Calculated properties

## Ta₄WRu intermetallic (No. 123)
DFT-PBEsol results
compression modulus: 249 GPa

## Hf2TaC2N (P3m1)
DFT-PBEsol results
compression modulus: 283 GPa

## K₂NH₅ (No. 8)
DFT-r2SCAN results
compression modulus: 12 GPa

## La₂NiAgZn intermetallic (No. 11)
DFT-PBEsol results
compression modulus: 59 GPa

## Ni₅Hg intermetallic (No. 65)
SevenNet-0 (machine-learned potential) results
compression modulus: 150 GPa

## Ba2La2CoTe2O12 (R-3)
DFT-PBEsol results
compression modulus: 107 GPa

## In₃Ga₂P₄Sb (No. 160)
PET-OMAD-S (machine-learned potential) results
compression modulus: 61 GPa

## Pd₆Ga₈Al intermetallic (No. 148)
DFT-PBEsol results
compression modulus: 124 GPa

## silver lead manganese chloride Ag₂PbMnCl₆ (No. 148)
HISS results
compression modulus: 34 GPa

## Sr₂Pd₃CuZn₄ intermetallic (No. 115)
PET-MAD-S 1.6 (machine-learned potential) results
compression modulus: 71 GPa

## magnesium rhodium germanide Mg₂Rh₃Ge₂ (No. 166)
PET-MAD-S 1.6 (machine-learned potential) results
compression modulus: 122 GPa

## Cs2AsPS6 (Imm2)
DFT-r2SCAN results
compression modulus: 9 GPa

## CaYRh4Sn2 (P-6m2)
DFT-PBEsol results
compression modulus: 91 GPa

## strontium calcium antimonide SrCaSb (No. 139)
MACE-MPA-0 (machine-learned potential) results
compression modulus: 34 GPa

## Ru₆RhAl₇ intermetallic (No. 123)
HISS results
compression modulus: 234 GPa

## zirconium titanium tungsten carbide ZrTi₂WC₄ (No. 12)
PET-OMat-S (machine-learned potential) results
compression modulus: 260 GPa